Computed values

| Formula | Symmetry | System | Functional | Remark | Result |
|---|---|---|---|---|---|
| V3Ru | Fm-3m | (110) facet, 4.2 Å film | mBEEF | - | work function 4.55 eV |
| Y2C electride | - | (11-20) facet, 5.3 Å film | DFT (LDA) | - | density of states within about 0.2 eV of the Fermi level 1.203 states/eV per atom |
| MgSnSi2O6 | - | neutral Mg(Si) center in a sheet, 30-atom cell | DFT (LDA) | doubtful | work function 4.45 eV |
| Ti3CuZn2 | P4/mmm | - | optB88-vdW | - | density of states within about 0.4 eV of the Fermi level 1.152 states/eV per atom |
| SrTcO3 | C2/m | (100) facet, 6.1 Å film | BLYP | - | calculated band gap 0.73 eV |
| Cd5Hg3Te8 | P-4 | - | SCAN | doubtful: it includes the strain energy of another functional's geometry | formation energy -0.36 eV/atom |
| CsCo3O6 | C2/m | (010) facet, 8.4 Å film | r²SCAN+rVV10 | - | calculated band gap 0.33 eV |
| Al8PAs7 | R3 | Si(P) center, 1 in 4 | DFT-r2SCAN | - | lattice constant a 9.827 Å; lattice constant c 12.00 Å; change in volume per atom 0.182 % |
| HfNbTi2C4 | P-1 | - | DFT-r2SCAN | - | density of states within about 0.4 eV of the Fermi level 0.221 states/eV per atom |
| In2Ga3N5 | Cm | neutral Ga(In) center (site 2 of 2), 30-atom cell, from the pure elements | DFT-r2SCAN | - | formation energy -1.45 eV |
| LaSeO3F | P21/m | (010) surface, 11.1 Å film | HSE12s | doubtful: the cells may differ in a second way, such as a distortion that only some of them made, so their differences needn't come from the stated change | electron affinity 1.76 eV |
| Al3N2P | Cm | neutral V(N) center (site 1 of 4), 36-atom cell | PBEsol+D3 | doubtful | net spin moment of the cell 0.075 μB; largest spin moment on one atom 0.013 μB |
| Nb4ZnC2P | P-6m2 | Au(Zn) center, 1 in 4 | DFT-PBEsol | - | substitution energy -0.20 eV |
| MgInVO4 | Imma | Pb(In) center, 1 in 4 | DFT-PBEsol | - | substitution energy 1.79 eV |
| In2Al3P5 | R3m | (11-20) facet, 8.0 Å film | DFT-PBEsol | - | ionization energy 5.55 eV |
| CaPdGe | P21/c | - | DFT-PBEsol | - | elastic Debye temperature 266.3 K |
| MgS | P42/mnm | (101) facet, 10.5 Å film | DFT-PBEsol | - | ionization energy 6.31 eV |
| InAlS2Se | Cmc21 | sheet, 2 layers | HSE06+D3 | - | ionization energy 7.22 eV |
| Cu4TeSe5 | Pmmn | Bi(Se) center (next to 4 Cu), 1 in 20 | DFT-PBEsol | - | density of states within about 0.4 eV of the Fermi level 0.530 states/eV per atom |
| Pd5SnSe2 | - | neutral V(Se) center in a sheet, 32-atom cell, from the pure elements | DFT-r2SCAN | doubtful | formation energy 1.69 eV |
| LaCoN3 | C2/m | neutral F interstitial, 30-atom cell | PBEsol+DMFT | - | largest lasting moment of a d shell in the paramagnet 0.268 μB; largest instantaneous moment of a d shell 1.408 μB |
| ScHf4N4 | I4/m | neutral V(N) center, 36-atom cell, from the pure elements | DFT-HSE06 | doubtful: it includes the strain energy of another functional's geometry | formation energy 3.76 eV |
| CaScPt2Ga2 | P-3m1 | - | DFT-r2SCAN | - | lattice constant a 4.372 Å; lattice constant c 7.010 Å |
| SrIrCoO6 | P312 | - | DFT-PBEsol | - | density of states within about 0.2 eV of the Fermi level 0.801 states/eV per atom; shear modulus (Hill average) 41.83 GPa; Young's modulus (Hill average) 110.8 GPa; elastic constant C11 230.0 GPa; elastic constant C12 128.8 GPa; elastic constant C13 58.43 GPa |
| CaPt4Ag | F-43m | neutral H(i) center, 24-atom cell, from the pure elements | DFT-r2SCAN | - | formation energy 0.34 eV |
| Zn4STe3 | P3m1 | Bi substituting for Te (site 2 of 3), 1 in 12 | DFT-HSE06 | doubtful: it includes the strain energy of another functional's geometry | substitution energy 2.19 eV |
| Zr2N2O | I4/mmm | - | r²SCAN+D3(BJ)-ATM | - | calculated smallest direct gap 2.395 eV |
| Sb6SeTe8 | P3m1 | Bi substituting for Te (site 7 of 8), 1 in 32 | AK13 | - | calculated gap between filled and empty levels 0.000 eV |
| Cd3Hg3SeTe5 | P1 | neutral V(Hg) center (next to 4 Te), 24-atom cell | DFT-HSE06 | - | calculated widest gap near the Fermi level 0.513 eV; calculated gap between filled and empty levels 0.000 eV |
| In6AlSb7 | P1 | neutral V(In) center (site 4 of 6), 28-atom cell, from the pure elements | OFR2 | doubtful: it includes the strain energy of another functional's geometry | formation energy 2.66 eV |
| VSn2 | - | (0001)-oriented film, about 7 Å thick, with Al for the outermost Sn | PBEsol+DMFT | - | calculated band gap 0.00 eV |
| TiN | Pm-3m | - | PBEsol+DMFT | - | largest lasting moment of a d shell in the paramagnet 0.131 μB; largest instantaneous moment of a d shell 1.437 μB; mass enhancement of the quasiparticles 1.139 |